DFT results

C10H10F6IN2P (space group No. 12), -1.5% biaxial strain parallel to (100), zero out-of-plane strain by HSE06+D3(BJ) (remark: doubtful) => directional harmonic mean hole mass ⟨1/m_h*⟩⁻¹ 1.542 m0
Co4LaCaAs4 (space group No. 123) by WC => net magnetic moment μ 0.3 μ_B/atom
rhombohedral double perovskite BiBa2SbO6, +0.5% equibiaxial strain in (0001) by GW (G₀W₀@HSE06) => calculated E_g (direct) 4.527 eV, median photon energy of the optical transitions 9.207 eV
Co2LiIO6 (space group No. 146), +1.5% biaxial strain parallel to (10-10), zero out-of-plane strain by r²SCAN => average in-plane stress (tensile positive) 4.630 GPa